formula  space group  case  theory  remark  result  lab value
ordered Ta₀.₅Nb₀.₅As  Imm2, No. 44  -  optB86b-vdW  -  theoretical gap between filled and empty levels 0.000 eV  -
PtCu5  Cmmm  -  MACE-MPA-0 (machine-learned potential)  -  lowest optical phonon at the zone centre (negative if imaginary) 113.5 cm⁻¹  -
L11 silver antimony telluride  -  (112̄0) face, thickness t = 4.4 Å  PBE  -  electron affinity 3.59 eV  -
GaInS₃  R3c, No. 161  -  PBEsol  -  lattice constant a 6.362 Å; lattice constant c 17.03 Å; density 4.685 g/cm³; mean distance to the nearest neighbour 2.432 Å; shortest distance between two atoms 2.405 Å  -
layered hexagonal AlN  P63/mmc  (11-20) surface, 13.2 Å film  PET-OMat-S (machine-learned potential)  -  surface energy 2.00 J/m²  -
chalcopyrite silver aluminum telluride  -  -  r²SCAN  -  lattice constant a 6.375 Å; lattice constant c 12.10 Å  a = 6.3, c = 11.84 Å (chalcopyrite, 298 K)
TiAl2  I41/amd  Si substituting for Al (next to 6 Al and 6 Ti), 1 in 16  PBEsol  doubtful: it includes the strain energy of another functional's geometry  substitution energy -0.14 eV  -
Ga₂Y  P6/mmm, No. 191  (112̄0) face, thickness t = 10.6 Å  r²SCAN  -  density of states within about 0.2 eV of the Fermi level 0.595 states/eV per atom  -
Sn₂Au  Fm3̄m, No. 225  -  PBE  -  density of states within about 0.2 eV of the Fermi level 0.510 states/eV per atom; mean Fermi velocity 9.892 10⁵ m/s  -
Ti2CN  R-3m  -  PBE  -  density of states within about 0.4 eV of the Fermi level 0.302 states/eV per atom  -
orthorhombic nickel germanide  Pnma, No. 62  (010) face, thickness t = 5.1 Å  RPBE  -  density of states within about 0.4 eV of the Fermi level 0.612 states/eV per atom  -
C40 molybdenum disilicide  -  (112̄0) face, thickness t = 8.4 Å  r²SCAN  -  work function 4.35 eV  MoSi2 (I4/mmm): work function 4.73 eV